Simulation summary

- In3GaSb3As (space group No. 25): HSE06 cell volume per atom 31.6 Å^3/atom
- Ga2InNAs2 (space group No. 8): GGA-PBEsol transverse elastic wave velocity in the polycrystal 2.651 km s⁻¹, Debye temperature from elastic constants 325.4 K